Simulation summary

When TiCo3Ga2 (P4/mmm) is calculated with r2SCAN, the absorptive part of the interband relative permittivity at 0.5 eV is 7.7, the absorptive part of the interband relative permittivity at 0.75 eV is 27, the absorptive part of the interband relative permittivity at 1 eV is 22, the absorptive part of the interband relative permittivity at 1.25 eV is 17, the absorptive part of the interband relative permittivity at 1.5 eV is 18 and the absorptive part of the interband relative permittivity at 2 eV is 20.
We ran r2SCAN on LaCuBN (P4/nmm) and found that its absorptive part of the interband relative permittivity at 0.5 eV is 22, its absorptive part of the interband relative permittivity at 0.75 eV is 25, its absorptive part of the interband relative permittivity at 1 eV is 24, its absorptive part of the interband relative permittivity at 1.25 eV is 12, its absorptive part of the interband relative permittivity at 1.5 eV is 6.2 and its absorptive part of the interband relative permittivity at 2 eV is 3.1.
When TiFe4Al8 (I4/mmm) is calculated with r2SCAN, the absorptive part of the interband relative permittivity at 0.5 eV is 72, the absorptive part of the interband relative permittivity at 0.75 eV is 43, the absorptive part of the interband relative permittivity at 1 eV is 30, the absorptive part of the interband relative permittivity at 1.25 eV is 27, the absorptive part of the interband relative permittivity at 1.5 eV is 22 and the absorptive part of the interband relative permittivity at 2 eV is 15.
We ran r2SCAN on ScFe4Zn (F-43m) and found that its absorptive part of the interband relative permittivity at 3 eV is 13 and its absorptive part of the interband relative permittivity at 5 eV is 7.7.
When Rh5Zn2Al (I4/mmm) is calculated with r2SCAN, the absorptive part of the interband relative permittivity at 0.5 eV is 79, the absorptive part of the interband relative permittivity at 0.75 eV is 49, the absorptive part of the interband relative permittivity at 1 eV is 44, the absorptive part of the interband relative permittivity at 1.25 eV is 56, the absorptive part of the interband relative permittivity at 1.5 eV is 48 and the absorptive part of the interband relative permittivity at 2 eV is 29.
When CsCu4S3 (P4/mmm) is calculated with r2SCAN, the absorptive part of the interband relative permittivity at 3 eV is 1.7 and the absorptive part of the interband relative permittivity at 5 eV is 6.7.
When YB2C2 (P4/mbm) is calculated with r2SCAN, the absorptive part of the interband relative permittivity at 0.5 eV is 19, the absorptive part of the interband relative permittivity at 0.75 eV is 13, the absorptive part of the interband relative permittivity at 1 eV is 4.1, the absorptive part of the interband relative permittivity at 1.25 eV is 2.0, the absorptive part of the interband relative permittivity at 1.5 eV is 1.2 and the absorptive part of the interband relative permittivity at 2 eV is 5.0.
We ran r2SCAN on Ca3Ag7Zn4 (C2/m) and found that its absorptive part of the interband relative permittivity at 3 eV is 3.4 and its absorptive part of the interband relative permittivity at 5 eV is 4.0.
When Sn3SbTe2 (Immm) is calculated with r2SCAN+rVV10, the absorptive part of the interband relative permittivity at 3 eV is 11 and the absorptive part of the interband relative permittivity at 5 eV is 2.5.
We ran r2SCAN on BaAuIn5 (P4/mmm) and found that its absorptive part of the interband relative permittivity at 0.5 eV is 79, its absorptive part of the interband relative permittivity at 0.75 eV is 55, its absorptive part of the interband relative permittivity at 1 eV is 46, its absorptive part of the interband relative permittivity at 1.25 eV is 43, its absorptive part of the interband relative permittivity at 1.5 eV is 38 and its absorptive part of the interband relative permittivity at 2 eV is 18.
We ran r2SCAN on ScCo2B2C (I4/mmm) and found that its absorptive part of the interband relative permittivity at 0.5 eV is 22, its absorptive part of the interband relative permittivity at 0.75 eV is 42, its absorptive part of the interband relative permittivity at 1 eV is 40, its absorptive part of the interband relative permittivity at 1.25 eV is 37, its absorptive part of the interband relative permittivity at 1.5 eV is 30 and its absorptive part of the interband relative permittivity at 2 eV is 27.
When La4AgSnO (Cmcm) is calculated with r2SCAN, the absorptive part of the interband relative permittivity at 0.5 eV is 53, the absorptive part of the interband relative permittivity at 0.75 eV is 40, the absorptive part of the interband relative permittivity at 1 eV is 27, the absorptive part of the interband relative permittivity at 1.25 eV is 26, the absorptive part of the interband relative permittivity at 1.5 eV is 21 and the absorptive part of the interband relative permittivity at 2 eV is 12.
When CuAg4 (I4/mmm) is calculated with r2SCAN, the absorptive part of the interband relative permittivity at 3 eV is 3.2 and the absorptive part of the interband relative permittivity at 5 eV is 4.0.
When Sc2Pd3Au2 (C2/m) is calculated with r2SCAN, the absorptive part of the interband relative permittivity at 0.5 eV is 52, the absorptive part of the interband relative permittivity at 0.75 eV is 32, the absorptive part of the interband relative permittivity at 1 eV is 30, the absorptive part of the interband relative permittivity at 1.25 eV is 23, the absorptive part of the interband relative permittivity at 1.5 eV is 19 and the absorptive part of the interband relative permittivity at 2 eV is 16.
We ran r2SCAN+rVV10 on YZrTe3 (C2/m) and found that its absorptive part of the interband relative permittivity at 3 eV is 8.0 and its absorptive part of the interband relative permittivity at 5 eV is 7.7.
When Y2SnTe (I41/amd) is calculated with r2SCAN+rVV10, the absorptive part of the interband relative permittivity at 0.5 eV is 15, the absorptive part of the interband relative permittivity at 0.75 eV is 17, the absorptive part of the interband relative permittivity at 1 eV is 17, the absorptive part of the interband relative permittivity at 1.25 eV is 15, the absorptive part of the interband relative permittivity at 1.5 eV is 14 and the absorptive part of the interband relative permittivity at 2 eV is 12.
We ran r2SCAN+rVV10 on NiCoSe4 (C2/m) and found that its absorptive part of the interband relative permittivity at 0.5 eV is 30, its absorptive part of the interband relative permittivity at 0.75 eV is 31, its absorptive part of the interband relative permittivity at 1 eV is 27, its absorptive part of the interband relative permittivity at 1.25 eV is 28, its absorptive part of the interband relative permittivity at 1.5 eV is 25 and its absorptive part of the interband relative permittivity at 2 eV is 19.
When eta-AuSn4 (Ccce) is calculated with r2SCAN, the absorptive part of the interband relative permittivity at 3 eV is 14 and the absorptive part of the interband relative permittivity at 5 eV is 3.3.
We ran r2SCAN on Rh2Ir3Cu (C2/c) and found that its absorptive part of the interband relative permittivity at 0.5 eV is 241, its absorptive part of the interband relative permittivity at 0.75 eV is 151, its absorptive part of the interband relative permittivity at 1 eV is 108, its absorptive part of the interband relative permittivity at 1.25 eV is 79, its absorptive part of the interband relative permittivity at 1.5 eV is 58 and its absorptive part of the interband relative permittivity at 2 eV is 33.
We ran r2SCAN on TbScGe (I4/mmm) and found that its absorptive part of the interband relative permittivity at 0.5 eV is 23, its absorptive part of the interband relative permittivity at 0.75 eV is 16, its absorptive part of the interband relative permittivity at 1 eV is 13, its absorptive part of the interband relative permittivity at 1.25 eV is 13, its absorptive part of the interband relative permittivity at 1.5 eV is 16 and its absorptive part of the interband relative permittivity at 2 eV is 22.
We ran r2SCAN on Sr3Ni2Zn9 (Immm) and found that its absorptive part of the interband relative permittivity at 3 eV is 8.7 and its absorptive part of the interband relative permittivity at 5 eV is 4.0.
We ran r2SCAN on La6Rh2IrN (R3) and found that its absorptive part of the interband relative permittivity at 0.5 eV is 63, its absorptive part of the interband relative permittivity at 0.75 eV is 41, its absorptive part of the interband relative permittivity at 1 eV is 28, its absorptive part of the interband relative permittivity at 1.25 eV is 20, its absorptive part of the interband relative permittivity at 1.5 eV is 18 and its absorptive part of the interband relative permittivity at 2 eV is 15.
We ran r2SCAN on CaPt2Al3 (P6/mmm) and found that its absorptive part of the interband relative permittivity at 0.5 eV is 118, its absorptive part of the interband relative permittivity at 0.75 eV is 76, its absorptive part of the interband relative permittivity at 1 eV is 43, its absorptive part of the interband relative permittivity at 1.25 eV is 29, its absorptive part of the interband relative permittivity at 1.5 eV is 22 and its absorptive part of the interband relative permittivity at 2 eV is 9.0.
When Ni4PtSn (P6/mmm) is calculated with r2SCAN, the absorptive part of the interband relative permittivity at 0.5 eV is 72, the absorptive part of the interband relative permittivity at 0.75 eV is 50, the absorptive part of the interband relative permittivity at 1 eV is 36, the absorptive part of the interband relative permittivity at 1.25 eV is 32, the absorptive part of the interband relative permittivity at 1.5 eV is 25 and the absorptive part of the interband relative permittivity at 2 eV is 20.
We ran r2SCAN on Sc2NiPt (P4/mmm) and found that its absorptive part of the interband relative permittivity at 0.5 eV is 33, its absorptive part of the interband relative permittivity at 0.75 eV is 19, its absorptive part of the interband relative permittivity at 1 eV is 11, its absorptive part of the interband relative permittivity at 1.25 eV is 6.9, its absorptive part of the interband relative permittivity at 1.5 eV is 6.6 and its absorptive part of the interband relative permittivity at 2 eV is 7.5.
We ran r2SCAN on AgSn5As4 (I4/mmm) and found that its absorptive part of the interband relative permittivity at 3 eV is 12 and its absorptive part of the interband relative permittivity at 5 eV is 2.7.
We ran r2SCAN on La4Mg3 (I4/mmm) and found that its absorptive part of the interband relative permittivity at 3 eV is 7.3 and its absorptive part of the interband relative permittivity at 5 eV is 2.7.
We ran r2SCAN on LaAg2Al4Si (P4/nmm) and found that its absorptive part of the interband relative permittivity at 0.5 eV is 51, its absorptive part of the interband relative permittivity at 0.75 eV is 40, its absorptive part of the interband relative permittivity at 1 eV is 30, its absorptive part of the interband relative permittivity at 1.25 eV is 26, its absorptive part of the interband relative permittivity at 1.5 eV is 23 and its absorptive part of the interband relative permittivity at 2 eV is 21.
When YPtAg (P-1) is calculated with r2SCAN, the absorptive part of the interband relative permittivity at 3 eV is 13 and the absorptive part of the interband relative permittivity at 5 eV is 7.6.
We ran r2SCAN on Y6SbS5 (C2/m) and found that its absorptive part of the interband relative permittivity at 3 eV is 3.9 and its absorptive part of the interband relative permittivity at 5 eV is 4.8.
We ran r2SCAN on ZrPt2 (I4/mmm) and found that its absorptive part of the interband relative permittivity at 3 eV is 18 and its absorptive part of the interband relative permittivity at 5 eV is 12.
When SrMg5Ge3 (Cmcm) is calculated with r2SCAN, the absorptive part of the interband relative permittivity at 0.5 eV is 0.20, the absorptive part of the interband relative permittivity at 0.75 eV is 0.70, the absorptive part of the interband relative permittivity at 1 eV is 1.4, the absorptive part of the interband relative permittivity at 1.25 eV is 5.5, the absorptive part of the interband relative permittivity at 1.5 eV is 12 and the absorptive part of the interband relative permittivity at 2 eV is 25.